Calculated properties

Compound & System & Functional & Remark & Log10 of the net rate per site in s⁻¹, ignoring competing reactions (150 °C) & Log10 of the net rate per site in s⁻¹, ignoring competing reactions (250 °C) & Log10 of the net rate per site in s⁻¹, ignoring competing reactions (350 °C) \\
\hline
a-SiO2 with a surface OH coverage of 4.1 per nm² & reaction O-H* + Ru(EtCp)2 → O-Ru(EtCp)* + EtCpH (Ru(EtCp)2 = bis(ethylcyclopentadienyl)ruthenium) at a full inhibitor layer of butanoic acid (bound by nPrCOOH + OH* → C4H7O2* + H2O; 3.4 per nm²), less one molecule per cell,, at a gas pressure of 10 Pa, in a 1.45 nm² simulation cell & transition-state theory on r2SCAN+rVV10 & not checked against measurements; an unconfirmed saddle; one patch of a glass that a learned potential made; the separated products may be too high; the slab has a lower form; with estimated vibrations & -18.6 & -15.5 & -13.5 \\